Simulation summary

| formula | space group | system | functional | remark | result |
|---|---|---|---|---|---|
| Zn4Sn2O7(O3) | Imm2 | - | r2SCAN | - | r2SCAN-BTE κl ∥ a at 300 K 1.99 W/(m·K); b-axis κl at T = 300 K obtained by solving the BTE with the r²SCAN functional 2.27 W/(m·K); c-axis phonon thermal conductivity κph at T = 300 K (Boltzmann transport equation, r²SCAN meta-GGA) 2.69 W/(m·K); Λ50 at 300 K (phonon BTE, r2SCAN) 22.3 nm; Tr(κL)/3 of the isotopically pure material at 300 K (BTE, r2SCAN functional) 2.33 W/(m·K); r2SCAN BTE 4ph share of heat-carrying phonon scattering at T = 300 K 20.4 % |
| monoclinic RbFeTi₃O₈ | Cm | - | r²SCAN+U | - | calculated minimum direct band gap 2.73 eV |
| orthorhombic Tl₂GeO₃ | Cmc2₁ | - | DD-r²SCANH with spin-orbit coupling | - | calculated E_gap 3.9 eV |
| rhombohedral CaBi₂Te₄ | R3̄m | - | r²SCAN+rVV10 | - | r2SCAN-BTE κl ∥ a at 300 K 2.77 W/(m·K); b-axis κl at T = 300 K obtained by solving the BTE with the r²SCAN functional 2.77 W/(m·K); c-axis phonon thermal conductivity κph at T = 300 K (Boltzmann transport equation, r²SCAN meta-GGA) 0.84 W/(m·K); Λ50 at 300 K (phonon BTE, r2SCAN) 29.1 nm; Tr(κL)/3 of the isotopically pure material at 300 K (BTE, r2SCAN functional) 2.14 W/(m·K); r2SCAN BTE 4ph share of heat-carrying phonon scattering at T = 300 K 9.0 % |
| monoclinic CsSb₂F₇ | C2/c | - | HSE06, on the structure from r²SCAN | - | optical dielectric constant ε∞ calculated with HSE06 2.46 |
| tetragonal La₂Te | I4/mmm | wavelength: 633, thickness: 10 | PBEsol, from the optical spectrum | - | intraband plasma energy ħω_p 3.50 eV |
| rhombohedral NaSmS₂ | R3̄m | temperature: 300, mass of: S, mass: 79.0 | Boltzmann equation in r²SCAN, with S's mass set to 79 | - | orientation-averaged phonon thermal conductivity at 300 K from the Boltzmann transport equation using r²SCAN and a modified mass for one element 4.23 W/(m·K); lattice thermal conductivity along the most conductive direction at 300 K (BTE, r2SCAN, atomic mass of one element changed) 5.55 W/(m·K); smallest principal component of the lattice thermal conductivity tensor at 300 K from the Boltzmann transport equation with r²SCAN and a modified mass for one element 1.60 W/(m·K); κL,max/κL,min at 300 K (r²SCAN, BTE, mass of one element modified) 3.48; mean phonon thermal conductivity of the isotopically pure crystal at 300 K from the Boltzmann transport equation in r2SCAN, with the mass of one element altered 4.34 W/(m·K); mean relative phonon linewidth at 300 K (BTE, r2SCAN, one element's mass changed) 1.80 % |
| C15 HfNi₂ | Fd3̄m | - | r2SCAN | - | mass per unit volume 12.15 g/cm3; E_hull (compound itself excluded from the hull) 42 meV/atom; atomization energy per atom 5.68 eV per atom; density of states at the Fermi energy 0.57 per eV per atom |
| monoclinic LaPr₃Ga₄O₁₂ | Pm | - | r2SCAN | - | modulus of rigidity 90 GPa; E-modulus 231 GPa |
| trigonal K₂TeO₃ | P3̄ | (0001)-oriented surface | r2SCAN | - | IP 4.2 eV |
| monoclinic AgVOF₄ | P2₁/c | - | optB88-vdW | - | mass per unit volume 4.49 g/cm3; E_hull (compound itself excluded from the hull) -66 meV/atom |
| TlV3O9 | C2/c | (11-2) surface | r2SCAN | may be polar | surface formation energy 0.6 J m⁻² |
| GeTe2 | P63/mmc | - | r²SCAN+D4, from the Fermi surface | - | mean intraband plasma frequency 4.06 eV |
| triclinic Na₄Sn₅O₁₂ | P1̄ | - | HSE06 | - | calculated E_gap 3.3 eV |
| brannerite-type MgV₂O₆ | - | temperature: 300 | Boltzmann equation in r²SCAN | - | lattice thermal conductivity (κxx + κyy + κzz)/3 at 300 K (r2SCAN, BTE) 5.18 W/(m·K); lowest directional κL at 300 K (r2SCAN) 3.51 W/(m·K); lattice thermal conductivity anisotropy κ_max/κ_min at 300 K (r2SCAN) 2; mean relative phonon linewidth at 300 K (r2SCAN) 3.3 %; relative coherence contribution to the lattice thermal conductivity at 300 K (BTE, r2SCAN) 10.00 % |
| Cu3GaTe4 | I-42m | temperature: 300, grain: 20 | Boltzmann equation in r²SCAN+rVV10 | without scattering by electrons; metallic, and in good metals electrons carry most of the heat; the lattice part leaves out scattering by electrons, so may be too high | lattice thermal conductivity (κxx + κyy + κzz)/3 at 300 K (r2SCAN, BTE) 12.58 W/(m·K); minimum principal component of κph(300 K) from the BTE at the r²SCAN level 12.33 W/(m·K); ratio of largest to smallest principal lattice thermal conductivity at 300 K from the phonon Boltzmann equation at the r²SCAN level 1.03; average lattice thermal conductivity at 300 K for a grain size of 20 nm (r2SCAN+rVV10) 2.53 W/(m·K) |
| tetragonal TiNi₆Cu | P4/mmm | - | r2SCAN | - | max. atomic moment 0.40 μB; saturation magnetic polarisation Js 0.25 T; magnitude of the spin polarisation P at the Fermi energy 61 %; energy of the lowest non-ferromagnetic order relative to the ferromagnetic state 22 meV per magnetic atom |
| tetragonal Nb₈V | I4/mmm | - | r²SCAN, for the best-conducting or the mean polarisation | above a zero of ε1 at 3.89 eV that is too damped to count | ħω_p of the lowest plasmon (most conductive polarisation or polarisation average) 10.70 eV |
| L10 PdAu | P4/mmm | - | r2SCAN | - | mass per unit volume 15.59 g/cm3; E_hull (compound itself excluded from the hull) 16 meV/atom; atomization energy per atom 3.86 eV per atom; density of states at the Fermi energy 0.48 per eV per atom |
| rhombohedral Hf₂Mo₂C₃ | R3̄m | spin-orbit: if heavy | the bands' velocities (r²SCAN, with PBEsol's spin-orbit correction) | - | bare plasma frequency from the r2SCAN functional, after any correction for spin-orbit effects 4.91 eV |
| monoclinic Sr₂Zn₂As₃ | C2/m | - | an optimally tuned hybrid (PBE-based, with a spin-orbit correction) | - | excess of the minimum direct energy gap over Eg as predicted by the optimally tuned hybrid 0.04 eV |
| cubic Mn₃Co₂₀B₆ | Fm3̄m | (1 1 1)-oriented surface | r2SCAN | - | surface formation energy 2.4 J m⁻² |
| Sc2HfN3 | Immm | - | r2SCAN | - | mass per unit volume 7.54 g/cm3; E_hull (compound itself excluded from the hull) -3 meV/atom; atomization energy per atom 6.98 eV per atom; density of states at the Fermi energy 0.18 per eV per atom |
| BaNdAlO4 | I4mm | (101) surface | r2SCAN | may be polar | surface formation energy 1.4 J m⁻² |
| orthorhombic Ta₆W₅Ir | Immm | - | r2SCAN | - | formation energy -0.2 eV per atom |
| tetragonal SrMn₂P₂ | I4/mmm | temperature: 300, mass of: Sr, mass: 137.3 | Boltzmann equation in r²SCAN, with Sr's mass set to 137.3 | without scattering by spins | κl,b (300 K, BTE, r2SCAN, mass substitution on one element) 5.48 W/(m·K); lattice thermal conductivity along the c axis at 300 K (BTE, r2SCAN, one element's mass modified) 2.55 W/(m·K) |
| orthorhombic SrGaP | Pnma | (2 1 0)-oriented surface | r2SCAN | - | electron work function 3.3 eV |
| triclinic AgFe₂V₃O₁₂ | P1̄ | - | r²SCAN+U | - | mass per unit volume 3.86 g/cm3; E_hull (compound itself excluded from the hull) 61 meV/atom |
| SiC4N4H10 | P21 | - | MPB, on r²SCAN with the gap of HSE06 | - | smallest distance between the centers of two waveguides for 1550 nm light 5708 nm |
| cubic Ca₃SbN | Pm3̄m | - | HSE06 | - | calculated E_gap 1.1 eV |
| Sc2SbTe | P63/mmc | - | r2SCAN | - | formation energy -1.3 eV per atom |
| trigonal Hf₂Pd₃Zn | P3̄m1 | (112̄0)-oriented surface | r2SCAN | - | surface formation energy 1.6 J m⁻² |